Computed values

Q: What does DFT (LDA) give for ZrO$_{2}$:Ge in the polar orthorhombic phase at 6.25% cation substitution, the dopants filling adjacent (010) cation planes in turn (zero stress, Zr$_{30}$Ge$_{2}$O$_{64}$ supercell, single domain, axis 1 ∥ long axis, axis 3 ∥ P (fluorite reference)) (remark: not checked against measurements)?
A: The C$_{44}$ is 73 GPa, the C$_{55}$ is 68 GPa and the C$_{66}$ is 111 GPa.

Q: What does DFT (LDA) give for lutetium-doped ZrO$_{2}$ in the polar Pca2_1 phase, Lu on 12.5% of cation sites with compensating V_O on 3.12% of O sites (at zero stress, single quasirandom Zr$_{28}$Lu$_{4}$O$_{62}$ supercell without domain walls, tensor axes: 1 long axis, 3 along P (P = 0 in fluorite)) (remark: not checked against measurements; the polar phase is strongly distorted; the atoms moved further after the cell was relaxed, which leaves some stress)?
A: The C$_{44}$ is 49 GPa, the C$_{55}$ is 49 GPa and the C$_{66}$ is 94 GPa.

Task: estimate the DFT (LDA) result for the polar Pca2₁ phase of ZrO$_{2}$ with 12.5 cat.% Y and 12.5 cat.% Nb (at zero stress, single quasirandom Zr$_{24}$Y$_{4}$Nb$_{4}$O$_{64}$ supercell without domain walls, tensor axes: 1 long axis, 3 along P (P = 0 in fluorite)) (remark: not checked against measurements).
Answer: C$_{44}$ 82 GPa, C$_{55}$ 85 GPa and C$_{66}$ 123 GPa

Q: What does DFT (LDA) give for gallium-doped Hf$_{0.5}$Zr$_{0.5}$O$_{2}$ in the polar Pca2_1 phase, Ga on 12.5% of cation sites with compensating V_O on 3.12% of O sites ((111)-oriented film, ε = +2% (biaxial), one Hf$_{14}$Zr$_{14}$Ga$_{4}$O$_{62}$ special quasirandom structure, monodomain, x1 along the long cell axis, x3 along P referenced to fluorite) (remark: not checked against measurements; the polar phase is strongly distorted)?
A: The C$_{44}$ is 60 GPa, the C$_{55}$ is 48 GPa and the C$_{66}$ is 61 GPa.

Task: estimate the DFT-PBEsol result for polar orthorhombic (Pca21) ZrO2 with In on 3.12% of the cation sites and Nb on 3.12% of the cation sites (stress-free, one quasi-random Zr30InNbO64 cell, single domain, axis 1 the long one and 3 along the polarization as counted from fluorite) (remark: not checked against measurements).
Answer: C$_{44}$ 80 GPa, C$_{55}$ 82 GPa and C$_{66}$ 118 GPa

Q: What does r2SCAN+rVV10 give for polar orthorhombic (Pca21) Hf0.5Zr0.5O2 with La on 6.25% of the cation sites and compensating vacancies on 1.56% of the O sites ((001) film at -3% biaxial strain, one quasi-random Hf15Zr15La2O63 cell, single domain, axis 1 the long one and 3 along the polarization as counted from fluorite) (remark: not checked against measurements)?
A: The C$_{44}$ is 91 GPa, the C$_{55}$ is 96 GPa and the C$_{66}$ is 137 GPa.

Q: What does DFT (LDA) give for polar orthorhombic (Pca21) ZrO$_{2}$ with Ce on 6.25% of the cation sites ((001)-oriented film, ε = -1% (biaxial), one Zr$_{30}$Ce$_{2}$O$_{64}$ special quasirandom structure, monodomain, x1 along the long cell axis, x3 along P referenced to fluorite) (remark: not checked against measurements)?
A: The C$_{44}$ is 85 GPa, the C$_{55}$ is 92 GPa and the C$_{66}$ is 131 GPa.

Task: estimate the DFT-PBEsol result for polar orthorhombic (Pca21) HfO2 with Ce on 12.5% of the cation sites ((001) film at +2% biaxial strain, one quasi-random Hf28Ce4O64 cell, single domain, axis 1 the long one and 3 along the polarization as counted from fluorite) (remark: not checked against measurements).
Answer: C$_{44}$ 80 GPa, C$_{55}$ 62 GPa and C$_{66}$ 95 GPa

Q: What does DFT (LDA) give for polar orthorhombic (Pca21) Hf0.5Zr0.5O2 with Be on 9.38% of the cation sites and compensating vacancies on 4.69% of the O sites (stress-free, one quasi-random Zr15Hf14Be3O61 cell, single domain, axis 1 the long one and 3 along the polarization as counted from fluorite) (remark: not checked against measurements)?
A: The C$_{44}$ is 71 GPa, the C$_{55}$ is 79 GPa and the C$_{66}$ is 94 GPa.

Task: estimate the DFT-HSE06 result for Zr-doped o-HfO$_{2}$ (Pca2₁) at 25% of the cation sites, with the dopants layered in successive adjacent cation planes perpendicular to a (zero stress, Hf$_{24}$Zr$_{8}$O$_{64}$ supercell, single domain, axis 1 ∥ long axis, axis 3 ∥ P (fluorite reference)) (remark: not checked against measurements).
Answer: C$_{44}$ 98 GPa, C$_{55}$ 91 GPa and C$_{66}$ 133 GPa

Task: estimate the DFT-r2SCAN result for polar Pca2₁ orthorhombic Hf$_{0.5}$Zr$_{0.5}$O$_{2}$ ((111)-oriented film, ε = -2% (biaxial), one Hf$_{16}$Zr$_{16}$O$_{64}$ special quasirandom structure, monodomain, x1 along the long cell axis, x3 along P referenced to fluorite) (remark: not checked against measurements).
Answer: C$_{44}$ 95 GPa, C$_{55}$ 99 GPa and C$_{66}$ 139 GPa

Task: estimate the DFT (LDA) result for polar orthorhombic (Pca21) Hf0.5Zr0.5O2 with Ca on 3.12% of the cation sites and compensating vacancies on 1.56% of the O sites ((001) film at -1% biaxial strain, one quasi-random Zr16Hf15CaO63 cell, single domain, axis 1 the long one and 3 along the polarization as counted from fluorite) (remark: not checked against measurements).
Answer: C$_{44}$ 87 GPa, C$_{55}$ 92 GPa and C$_{66}$ 130 GPa

Task: estimate the DFT-PBEsol result for lanthanum-doped HfO$_{2}$ in the polar Pca2_1 phase, La on 6.25% of cation sites with compensating V_O on 1.56% of O sites ((111)-oriented film, ε = -1% (biaxial), one Hf$_{30}$La$_{2}$O$_{63}$ special quasirandom structure, monodomain, x1 along the long cell axis, x3 along P referenced to fluorite) (remark: not checked against measurements).
Answer: C$_{44}$ 87 GPa, C$_{55}$ 82 GPa and C$_{66}$ 117 GPa

Task: estimate the DFT-HSE06 result for polar orthorhombic (space group No. 29) Hf$_{0.5}$Zr$_{0.5}$O$_{2}$ with Ge on 3.12% of cation sites and uncompensated V_O on 1.56% of the O sublattice (at zero stress, single quasirandom Zr$_{16}$Hf$_{15}$GeO$_{63}$ supercell without domain walls, tensor axes: 1 long axis, 3 along P (P = 0 in fluorite)) (remark: not checked against measurements).
Answer: C$_{44}$ 90 GPa, C$_{55}$ 80 GPa and C$_{66}$ 116 GPa

Task: estimate the r2SCAN+rVV10 result for yttrium-doped HfO$_{2}$ in the polar Pca2_1 phase, Y on 6.25% of cation sites with compensating V_O on 1.56% of O sites ((001)-oriented film, ε = +3% (biaxial), one Hf$_{30}$Y$_{2}$O$_{63}$ special quasirandom structure, monodomain, x1 along the long cell axis, x3 along P referenced to fluorite) (remark: not checked against measurements).
Answer: C$_{44}$ 81 GPa, C$_{55}$ 43 GPa and C$_{66}$ 87 GPa

Q: What does DFT (LDA) give for Pca21 Y:ZrO$_{2}$ (6.25% Y on the cation sublattice, 1.56% compensating V_O on the O sublattice, dopants filling adjacent (001) cation planes in sequence) (zero stress, Zr$_{30}$Y$_{2}$O$_{63}$ supercell, single domain, axis 1 ∥ long axis, axis 3 ∥ P (fluorite reference)) (remark: not checked against measurements)?
A: The C$_{44}$ is 73 GPa, the C$_{55}$ is 73 GPa and the C$_{66}$ is 105 GPa.